Computed values

[r²SCAN with semicore states] amorphous In-Zn oxide (In:Zn = 1:5), O atom (bonded to 4 Zn at 1.93 to 2.20 Å), defect-free, quenched sample 3 (remark: such values missed their lab check; a learned potential made the glass): nuclear quadrupole coupling constant C_Q of ¹⁷O = 4.10 MHz